Computed values

amorphous InGaZnO4 with a surface OH density of 6.9 nm⁻², band of the bend of OH bonded to Ga and In (mixed with the Si-O stretch of O bonded to Ga and Si; the higher in wavenumber of 2 such; one mode per cell) at the reacting site after the step O-SiH2(NHtBu)* + H2O → O-SiH2(OH)* + tBuNH2 (earlier: SiH2(NHtBu)2 binds at O-H and loses NHtBu as tBuNH2), 1.2 nm² supercell
functional: r²SCAN+rVV10
remark: not checked against measurements; one small patch, and a learned potential made the glass; the product may have lower forms
IR intensity per cell with the field normal to the surface: 23 km/mol

AlN(10-10), with one OH on each top Al and one H on each top N, band of the antisymmetric C-H stretch of CH3 bonded to N (the higher in wavenumber of 2 such; 5 modes per cell) at the reacting site after the step O-H* + Hf(NMe2)4 → O-Hf(NMe2)3* + HNMe2, 0.9 nm² cell
functional: rev-vdW-DF2
remark: not checked against measurements; the product may have lower forms
IR intensity per cell with the field normal to the surface: 18 km/mol

α-cristobalite SiO2(101) with a single-silanol density of 4.9 nm⁻², band of the bend of OH bonded to Hf and Si (the lower in wavenumber of 2 such; one mode per cell) at the reacting site before the step Hf-O-H* + AlMe3 → Hf-O-AlMe2* + CH4 (earlier: HfCl4 binds at O-H and loses Cl as HCl, then H2O replaces the grafted group's Cl with OH, releasing HCl (three times)), 1.6 nm² supercell
functional: DFT (PBEsol)
remark: not checked against measurements; less sure, as it couples to atoms that were held; rough, from few k-points
infrared intensity per cell, sum of the two in-plane polarizations: 150 km/mol

Ge(100)-(2×1), with one H on each dimer atom, band of the rock of CH3 bonded to C (mixed with the skeletal bend at N bonded to two C and Hf; skeletal bend at Hf bonded to Ge and three N; the 3rd highest in wavenumber of 3 such; 2 modes per cell) at the reacting site after the step Ge-H* + Hf(NEtMe)4 → Ge-Hf(NEtMe)3* + HNEtMe, 1.3 nm² cell
functional: r²SCAN+rVV10
remark: not checked against measurements; the product may have lower forms
IR intensity per cell with the field normal to the surface: 1.3 km/mol